Calculated properties

formula, space group, case, method, bulk modulus B0 [GPa], experiment
Bi2InGaC2O2, P3m1, -, PBEsol, 127, -
Ac2SH4, No. 166, -, r2SCAN, 68, -
K3TeF, Pm-3m, -, r2SCAN, 24, -
MnCo3Te2Se2, Cmm2, -, SevenNet-l3i5 (machine-learned potential), 65, -
ordered In0.75Ga0.25As0.75Sb0.25, No. 38, in the In3GaP3Sb lattice, PBEsol, 78, -
Cs2Au2HfSe4, No. 21, -, PET-OMat-S (machine-learned potential), 22, -
PtPd2Zn6, No. 12, -, MACE-MPA-0 (machine-learned potential), 111, -
VNb5Sn2, No. 115, -, MACE-MPA-0 (machine-learned potential), 135, -
CsScZnF6, No. 149, -, PET-MAD-S 1.6+D3(BJ) (machine-learned potential), 37, -
Sr2Te3, No. 2, -, PET-MAD-S 1.6 (machine-learned potential), 32, -
Cu3Li, Pm-3m, -, LDA, 137, -
AgCuMgSiS4, No. 82, -, PET-OMAD-S+D3(BJ) (machine-learned potential), 81, -
Na2ZrSeO6, No. 148, in the Na2ZrTeO6 lattice, MACE-MPA-0 (machine-learned potential), 90, -
NaCuIn2Se4, No. 121, -, MACE-MPA-0 (machine-learned potential), 39, -
BaTiO3 (barium metatitanate), No. 221, at 12 GPa, PET-OMat-S (machine-learned potential), 211, "BaTiO3 (cubic perovskite, Pm-3m) at ambient pressure: bulk modulus = 200 GPa"
Hf2Co2Ag, No. 127, -, PBEsol, 162, -
Ca3NiO4, R-3c, -, MACE-MPA-0 (machine-learned potential), 95, -
Co3Pt5, P4/mmm, -, MACE-MPA-0 (machine-learned potential), 248, -
ordered CoSi0.5Ge0.5, No. 4, -, PBEsol, 211, -
CdGa2SnAs4, No. 121, -, PET-OMat-S+D3(BJ) (machine-learned potential), 60, -
ordered LiMg0.5Zn0.5N, No. 160, -, PET-OMat-S (machine-learned potential), 106, -
RhAgRu6, No. 10, -, r2SCAN, 275, -
BBr3 (boron(III) bromide), No. 176, at 8 GPa, rev-vdW-DF2, 50, -
Gd2Ag2In, No. 127, -, PET-OMat-S (machine-learned potential), 58, -